Calculated properties

We ran r2SCAN+rVV10 on the etch step CH2F2(g) → CH2F (on 1 O) + F (on 2 Zn) (CH2F2 breaking its C-F bond) on bare amorphous InGaZnO4 (1.16 nm² cell) (remark: one patch of a glass that a learned potential made; charges from the smooth valence density) and found that its Σq_Bader (gas-derived atoms, TS) is -0.10 e and its overall Bader (AIM) charge on the atoms of gas-phase origin with the products adsorbed on the surface is -0.17 e.
When the etch step (*N)2(*NH)SiF + H2O(g) → (*N)(*NH)SiF(OH) + *NH (H2O breaking the Si-N back bond (to *N)) on β-Si3N4(0001) with 6.0 × 10¹⁴ OH/cm² and 6.0 × 10¹⁴ NH/cm² (simulation cell of 1.50 nm²) is calculated with r2SCAN+rVV10 (remark: the surface is metastable, as it has a lower form; charges from the smooth valence density), the overall Bader (AIM) charge on the atoms of gas-phase origin with the products adsorbed on the surface is -0.34 e.
When the reaction Al(CH3)3(g) → Al(CH3)2* + CH3* (dissociative adsorption; Al(CH3)2 goes to the P atom and CH3 to the Ga atom) at two bonded surface atoms (bare Ga and bare P) on bare GaP(110) (in-plane supercell area of 1.25 nm²) is calculated with r2SCAN+rVV10 (remark: charges from the smooth valence density), the total Bader charge of the atoms that came from the gas (at the transition state) is 0.32 e and the total Bader charge of the atoms that came from the gas (with the products adsorbed) is 0.35 e.
When the etch step PF3(g) → F (on 1 Al) + PF2 (on 1 Al and 1 N) (PF3 breaking its P-F bond) on clean AlN(10-10) surface (simulation cell of 0.93 nm²) is calculated with r2SCAN+rVV10 (remark: charges from the smooth valence density), the overall Bader (AIM) charge on the atoms of gas-phase origin with the products adsorbed on the surface is -0.27 e.
We ran r2SCAN+rVV10 on the reaction H2S(g) → SH* + H* (dissociative adsorption; SH goes to the In atom and H to the P atom) at two top atoms that surface each other across a trough (bare In and bare P) on bare InP(110) (in-plane supercell area of 1.47 nm²) (remark: charges from the smooth valence density) and found that its total Bader charge of the atoms that came from the gas (at the transition state) is -0.21 e and its total Bader charge of the atoms that came from the gas (with the products adsorbed) is -0.89 e.
When the reaction SiH2Cl2(g) → SiH2Cl* + Cl* (dissociative adsorption; SiH2Cl goes to the N atom and Cl to the Ga atom) at two bonded surface atoms (bare Ga and bare N) on clean GaN(11-20) (1.14 nm² cell) is calculated with r2SCAN+rVV10 (remark: charges from the smooth valence density), the total Bader charge of the atoms that came from the gas (with the products adsorbed) is 0.18 e.